First-principles data

When the reaction O-H* + AlMe3 → O-AlMe2* + CH4 (AlMe3 = trimethylaluminium) on amorphous Al₂O₃ with 7.2 OH/nm² (1.11 nm² cell, gas at 10 Pa) is calculated with transition-state theory on optB88-vdW//r2SCAN+rVV10 (remark: r2SCAN+rVV10 missed its lab check on sticking probabilities; a lower path may exist; includes a surface proton's move; one patch of a glass that a learned potential made; the slab has a lower form), the log10 of the net rate per site in s⁻¹ at 150 °C, for this reaction in the absence of competing ones is 4.5, the log10 of the net rate per site in s⁻¹ at 250 °C, for this reaction in the absence of competing ones is 4.4, the log10 of the net rate per site in s⁻¹ at 350 °C, for this reaction in the absence of competing ones is 4.4 and the log10 of the net rate per site in s⁻¹ at 450 °C, for this reaction in the absence of competing ones is 4.4.
When the Oᵢ-Hᵢ complex in beta-gallium oxide (charge -1, atom: Ga with 5 O at 1.88 to 1.94 Å, 1.9 Å from the defect) is calculated with HSE06 ΔSCF on r2SCAN geometries (remark: such values missed their lab check, which had only other elements), the Ga 2p core-level shift relative to the same site in the perfect crystal is -0.83 eV and the Ga 2p XPS chemical shift vs. the mean of all gallium sites in the defect-free crystal is -0.79 eV.
When the gas-phase dissociative electron attachment e⁻ + OSiMe3 → SiMe3⁻ + O (parent molecule: trimethylsiloxyl radical) is calculated with B2GP-PLYP-D3(BJ)//ωB97X-D3(BJ) (remark: not checked against measurements), the thermochemical threshold Eth(0 K) is 4.08 eV.
We ran r2SCAN+rVV10 on Zn₀.₆₇Mg₀.₃₃O in the flat-layer P6_3/mmc-type hexagonal structure (planarity imposed), 8.33% of cation sites occupied by Sr (stress-free, one quasi-random Zn28Mg16Sr4O48 cell) (remark: not checked against measurements) and found that its energy referenced to the wurtzite polymorph is 65.1 meV per formula unit.
When adsorbed CH₃ on a molybdenum (110) surface already covered with 1.7 ethylbenzene molecules per square nanometer (1.75 nm² cell, PhEt: ethylbenzene) is calculated with optB88-vdW//rev-vdW-DF2 (remark: the same calculation in rev-vdW-DF2 missed its lab check on clean surfaces; the search may have missed a lower arrangement of the layer; the clean surface's cell may differ in width), the change in adsorption energy relative to the clean surface (positive = weaker binding) is 0.06 eV.
When NHN* dissociation into NH* and N* on the N/Ti-terminated TiN(100) surface is calculated with optB88-vdW//rev-vdW-DF2 (remark: the same calculation in rev-vdW-DF2 missed its lab check; a much lower path may exist), the forward barrier Ea,fwd, referenced to the adsorbed reactant is 1.90 eV.
When gaseous Zn(OH)(hfac)⁺ (doublet, cation of: (hexafluoroacetylacetonato)(hydroxo)zinc) is calculated with ωB97X-D3(BJ), the zero-point energy is 2.157 eV.
We ran r2SCAN+rVV10 on the reaction MoO2Cl2 → MoOCl2* + O* at a full inhibitor layer of trimethoxy(propyl)silane (bound by Si(nPr)(OMe)3 → SiC6H15O3* + ½ H2; 1.9 per nm²) on Ru (0001), bare (1.57 nm² cell) (remark: the inhibitors move aside, over an unknown barrier) and found that its reacting Mo-O distance at the transition state is 2.15 Å, its reacting Mo-Ru distance at the transition state is 2.43 Å and its reacting O-Ru distance at the transition state is 2.05 Å.
We ran PW6B95-D3(BJ)//ωB97X-D3(BJ) on the ligand-exchange pathway from TiBr₄ + SiH(CH₃)₃ to TiHBr₃ + SiBr(CH₃)₃ in the gas phase (remark: not checked against measurements) and found that its H(TS) − H(separated reactants) at 298 K on the singlet (S = 0) surface is 83.9 kJ mol⁻¹.
When an O atom (bonded to C, and to In of the surface) of intact adsorbed acetic acid on bare InP(110) (coverage 0.68 per nm²) is calculated with r2SCAN ΔSCF on r2SCAN+rVV10 geometries (remark: not checked against measurements), the initial-state contribution to the oxygen 1s chemical shift from oxygen bonded to carbon in AcOH vapour is 1.61 eV.
We ran DD-r2SCAN on Vac_O in wurtzite beryllium oxide (in its lowest form at each charge) (remark: not checked against measurements) and found that its transition level ε(2+/+) measured from the VBM is 5.06 eV, its pressure dependence of the (+2/+1) level above EV, d(ET − EV)/dP is -23 meV/GPa and its pressure coefficient of EC − ε(+2/+1) is 74 meV/GPa.
When the gas-phase dissociation SiMeF → SiF + CH3 is calculated with B2GP-PLYP-D3(BJ)//ωB97X-D3(BJ) (remark: not checked against measurements), the energy required to break the bond at T = 0 K is 3.12 eV.
We ran r2SCAN+rVV10//rev-vdW-DF2 on adsorbed cyclo-C(CH₂)CHCHCHCH on the Si-terminated (210) surface of HfSi (indexed with b < c < a) (remark: the same calculation in rev-vdW-DF2 missed its lab check on binding energies) and found that its adsorption Gibbs free energy ΔG_ads(T, p) at T = 200 °C and p = 10 Pa, harmonic approximation is -1.19 eV, its adsorption Gibbs free energy ΔG_ads(T, p) at T = 300 °C and p = 10 Pa, harmonic approximation is -0.90 eV and its adsorption Gibbs free energy ΔG_ads(T, p) at T = 400 °C and p = 10 Pa, harmonic approximation is -0.61 eV.
We ran r2SCAN+rVV10 on one Al atom on free-standing monolayer 1H-MoSe2 with two neighbouring empty Se columns (at its deepest site) and found that its atom-to-midplane distance of the sheet is 1.01 Å, its net Bader charge of Al is 1.54 e, its Hirshfeld moment on Al is 0.04 μ_B, its total spin moment M_tot is 1 μ_B, its d_min(Al–Mo) is 2.43 Å and its d_min(Al–Se) is 2.53 Å.
We ran transition-state theory on ωB97M-V//r2SCAN+rVV10 on the reaction [C2F3O2]* + Ru(EtCp)2 → EtCp* + [C2F3O2]Ru(EtCp) (Ru(EtCp)2 = bis(ethylcyclopentadienyl)ruthenium) at a full inhibitor layer of CF3COOH (bound by CF3COOH + OH* → C2O2F3* + H2O; 3.4 per nm²) on amorphous SiO2 with 4.1 OH per nm² (1.45 nm² cell, gas at 10 Pa) (remark: not checked against measurements; crowded by its periodic images; from a constrained structure, not a true saddle; one patch of a glass that a learned potential made; the slab has a lower form; with estimated vibrations) and found that its Arrhenius Ea of the reaction from the adsorbed state at 250 °C is 3.57 eV and its log k (base 10, k in s⁻¹) for the surface reaction from the adsorbed state at 250 °C is -23.3.
When gaseous SnHCl (name: chlorohydridotin) is calculated with ωB97M-V//ωB97X-D3(BJ) (remark: not checked against measurements), the vertical ionisation energy (VIE) is 9.32 eV, the ionization energy (adiabatic, cation rearranged) is 8.48 eV, the vertical EA is 1.25 eV, the adiabatic EA is 1.40 eV and the E(neutral) − E(anion) at the anion's equilibrium geometry is 1.48 eV.